We ran r²SCAN on the recoil ejection of HfF from the surface of initially bare amorphous HfO2, then modified (O replaced by 2 F: 10.0 per nm²) (kick along the outward normal to the group HfF as a whole with ligands that it shared with its neighbours, which has 5 Hf-O, 2 Hf-F and 1 F-Hf bonds to the surface and whose Hf lies 3.97 Å below the highest atom, 1.19 nm² cell at 0 K) (remark: a learned potential made the glass) and found that its avg. Bader charge (bonded F neighbors, pre-kick) is -0.76 e, its avg. Bader charge (bonded Hf neighbors, pre-kick) is 2.79 e and its avg. Bader charge (bonded O neighbors, pre-kick) is -1.32 e.